First-principles data

a-In–Ga–Zn–O with cation ratio In:Ga:Zn = 1:1:4, In atom (bonded to 5 O; 3.70 Å from the defect) at an O vacancy holding two H (charge 0; as two H on metals; the missing O was bonded to 4 Zn; nearest metals Zn at 1.9 Å, Zn at 2.0 Å, Zn at 2.1 Å, Zn at 2.1 Å and Zn at 3.7 Å) by r2SCAN (remark: such values missed their lab check, which had only other elements; a learned potential made the glass; includes a lasting rearrangement of the glass; the sign means little, as η is near 1) → QCC C_Q for In-115 154 MHz, quadrupolar asymmetry parameter ηQ 1
vacant O site near the interface of the HfO₂/SiO₂ stack on the (001) face of Si, 0.5 Å into the amorphous SiO2 from interface 2, the first interface of SiO2 with HfO2, at a site bonded to 2 Hf + 1 Si by HSE06 (remark: one site in one model; the defect moves or rebonds away from this site) → net spin magnetic moment in charge state +2 0.00 μB, shortest interatomic distance across the vacant site, Si-Hf, for charge state q = +2 3.28 Å
amorphous Ga-Zn-O with Ga:Zn = 5:1, nearest metal to an H on metal at an O vacancy holding one H (charge -1; with two electrons trapped on metals) by HSE06 ΔSCF on r2SCAN geometries (remark: not checked against measurements; a learned potential made the glass; without the cell's charged background, about 0.2 eV higher per unit of positive charge; most sites are probably less stable than at charge +1) → Ga 2p binding energy minus its mean value in the defect-free film (averaged over 4 Ga sites) -0.55 eV, Ga 2p CLS (min. of 4 Ga sites, site BE minus average Ga BE in the defect-free film) -0.82 eV, Ga 2p binding energy minus its mean over Ga atoms in the defect-free film, highest of 4 sites where the atom in question is Ga -0.34 eV
hcp cobalt metal, Va_Co-mediated Mn_Co diffusion, path: the lowest for long-range travel by RPBE (remark: a rival form or path lies close; this method missed its lab check) → lowest principal value of the elastic dipole difference, saddle point minus orientation-averaged ground state (positive = expansive) -1.1 eV, second-largest eigenvalue of the migration dipole tensor P_sad − ⟨Pgs⟩, ground state averaged over its orientations, positive sign for dilation 6.7 eV, maximum eigenvalue of the elastic dipole difference P_saddle − ⟨Pgs⟩, with ⟨ ⟩ the average over orientations (positive = expansive) 7.2 eV
rocksalt indium(II) telluride, r²SCAN geometry by r2SCAN + SOC + Boltzmann transport with a constant mean free path (remark: the same calculation in r2SCAN missed its lab check; without dispersion, so weakly bound layers or chains may lie too far apart) → apparent carrier concentration from the magnitude of the mean Hall coefficient at 295 K 1.70 ×10²² cm⁻³, Hall mobility per nm of mean free path at 295 K 3.00 cm² V⁻¹ s⁻¹
amorphous In-Zn oxide (In:Zn = 1:2), O atom (bonded to 1 In and 2 Zn; 1.80 Å from the defect) at interstitial H (charge +1; as a hydroxyl; nearest metals Zn at 2.3 Å, In at 2.6 Å, In at 2.8 Å, In at 2.9 Å and Zn at 3.2 Å) by LAK on r2SCAN geometries (remark: such values missed their lab check; a learned potential made the glass) → NQCC C_Q for ¹⁷O 3.83 MHz
the aqueous cleavage of the Ge-O bond of GeCl2(OH)-OGeH3 (a cluster model of GeO2) by water, 3 further explicit waters, in pure water, associative path by PBE0-D3(BJ)/SMD//B3LYP-D4 (remark: this method missed its lab check) → effective activation Gibbs energy at 25 °C (maximum rise above the lowest preceding minimum, reactants included) 32.3 kJ mol⁻¹, lg(k/s⁻¹) per bond from Eyring theory in pure H2O at 25 °C 7.1
polar orthorhombic (Pca21) Hf0.5Zr0.5O2 with Ga on 6.25% of the cation sites and compensating vacancies on 1.56% of the O sites, (001) film at -2% biaxial strain, one quasi-random Hf15Zr15Ga2O63 cell by r2SCAN (remark: not checked against measurements) → lattice parameter a 5.158 Å, unit-cell parameter b 4.937 Å, c-axis length 5.136 Å
Cl-terminated Si(100)-(2×1), one Cl per surface dimer atom, reaction Cl* + SiH4 → H* + SiH3Cl, slab cell with a surface area of 1.18 nm² by r2SCAN+rVV10 → dTS(Si–Cl) of the bond formed in the reaction 2.45 Å, dTS(H–Si) of the bond formed in the reaction 1.62 Å, Cl–Si separation at the saddle point for the bond that breaks 2.42 Å, Si–H separation at the saddle point for the bond that breaks 1.71 Å, lower limit on the imaginary-mode wavenumber at the TS 322 cm^-1, ZPE correction to the transition-state energy, relative to the separated reactants 0.04 eV
InGaZnO₄ in a low-density amorphous state at 5.24 g/cm³, Zn atom (bonded to 4 O; 3.74 Å from the defect) at an O vacancy (charge 0; the missing O was bonded to 1 In, 1 Ga and 1 Zn; nearest metals In at 1.4 Å, Ga at 1.4 Å, Zn at 2.6 Å, Zn at 3.4 Å and Zn at 3.5 Å) by r2SCAN (remark: not checked against measurements; a learned potential made the glass; with the core hole its sign may differ) → initial-state ΔBE(Zn 1s) vs. the Zn mean in the defect-free film 0.18 eV, defect-induced initial-state shift in the Zn 1s binding energy of the same atom -0.06 eV
LaCuPb (space group P6₃/mmc), r²SCAN geometry by PBEsol + Boltzmann transport with a constant relaxation time (remark: the same calculation in r2SCAN missed its lab check on Hall coefficients for a constant mean free path; the mean Hall coefficient's sign depends on the scattering that is assumed; so anisotropic that a polycrystal's value can lie far from the mean) → initial slope dρ_H/dB of the ordinary Hall resistivity for B ∥ a at 295 K (negative if electron-like) 13.0 ×10⁻¹⁰ m³/C, 295 K low-field ordinary Hall coefficient (B along c, electrons negative, holes positive) 17.6 ×10⁻¹⁰ m³/C, ordinary Hall coefficient R0 in the weak-field limit at 295 K, averaged over directions (negative for electron-like carriers) 14.5 ×10⁻¹⁰ m³/C
(111)-oriented TiN with O on every N site of the next growth layer and H attached to one of every three such O atoms, Al atom (bonded to 3 C, and to O of the surface) of intact adsorbed AlEt3, surface coverage 1.08 nm⁻² by r2SCAN+rVV10 (remark: an idealized termination) → d_Al-C 2.01 Å, Al–O bond length to the surface 1.91 Å, z − z(top heavy atom of the adsorbate-free surface) 1.9 Å
cubic gallium(III) arsenide, P interstitial (Pᵢ), q = +1, defect density 1×10²⁰ cm⁻³, RTA at 300 K, without phonon-carrier scattering by HSE06 (partly with r2SCAN force constants) + T-matrix and Boltzmann transport (remark: the same calculation in r2SCAN missed its lab check on dopants that give free carriers; the defect's scattering is probably a little low; from a small supercell, whose images affect the defect strongly) → 50% accumulation frequency of the lattice thermal conductivity 2.1 THz, phonon MFP Λ at κ_cum/κL = 50% 67 nm
the gas-phase dissociative ionization e⁻ + SeCl(NCO) → SeCl⁺ + NCO + 2 e⁻ by CCSD(T)//ωB97X-D3(BJ) (remark: not checked against measurements) → Eth (thermochemical, 0 K) 11.83 eV
monoclinic gallia, Na dopant on a Ga site (Na_Ga), defect with net charge -2 on a six-coordinate (octahedral) Ga site by r2SCAN → Na off-site displacement Δr 0.04 Å
gas-phase dissociative ionization e⁻ + AlF3(SMe2) → AlF2(SMe2)⁺ + F + 2 e⁻ by PBE0-D3(BJ)//ωB97X-D3(BJ) (remark: not checked against measurements) → Eth (thermochemical, 0 K) 12.94 eV